Computed values

YRuAl11 (P-1), neutral Al vacancy (next to 10 Al), 26-atom cell, from the pure elements by r²SCAN+SOC (remark: doubtful: it includes the strain energy of another functional's geometry) -> formation energy E_f -0.10 eV
In3Pt2RhLa3 (No. 157), neutral In self-interstitial (In_i), 27-atom cell, from the pure elements by PET-OMat-S (machine-learned potential) (remark: doubtful: a label or description may not fit the structure that was computed) -> formation energy E_f 2.34 eV
TiSn3S6Se2 (P3m1), neutral Se vacancy (site 1 of 2), 36-atom cell, from the pure elements by MACE-MPA-0+D3(BJ) (machine-learned potential) -> formation energy E_f 1.37 eV
Sn4Ge3Si5 (Pmm2), neutral Ge vacancy (site 2 of 3), 24-atom cell, from the pure elements by r²SCAN -> formation energy E_f 1.42 eV
ZnCd3S2Se2 (No. 35), neutral Zn-on-Cd antisite defect (Zn_Cd) (site 1 of 2), 32-atom cell, from the pure elements by PET-MAD-S 1.6 (machine-learned potential) -> formation energy E_f -0.20 eV
Sn2Tl2S3 (No. 15), neutral S vacancy (V_S) (2-fold site), 28-atom cell, from the pure elements by r²SCAN -> formation energy E_f 2.23 eV
Ti4CO5 (No. 2), neutral O vacancy (V_O) (site 1 of 3), 30-atom cell, from the pure elements by HSE (remark: doubtful: it includes the strain energy of another functional's geometry) -> formation energy E_f 5.16 eV
Cu3Pd3Pt (No. 148), neutral Pd-on-Pt antisite defect (Pd_Pt), 28-atom cell, from the pure elements by r²SCAN+SOC (remark: doubtful: it includes the strain energy of another functional's geometry) -> formation energy E_f 0.08 eV
Bi2Cu2YTe2O4 (No. 139), neutral Bi vacancy (V_Bi), 33-atom cell, from the pure elements by rVV10 -> formation energy E_f 4.61 eV
Sn4S3SeTe4 (No. 156), neutral Se-on-S antisite defect (Se_S) (site 3 of 3), 36-atom cell, from the pure elements by HSE06+D3(BJ) (remark: doubtful: it includes the strain energy of another functional's geometry) -> formation energy E_f 0.00 eV
Cr2NbBa3O9 (No. 164), neutral Cr vacancy (V_Cr), 30-atom cell, from the pure elements by GGA-PBEsol -> formation energy E_f 4.69 eV
MoNbZr (No. 74), neutral Mo-on-Zr antisite defect (Mo_Zr), 36-atom cell, from the pure elements by HSE (remark: doubtful: it includes the strain energy of another functional's geometry) -> formation energy E_f 1.03 eV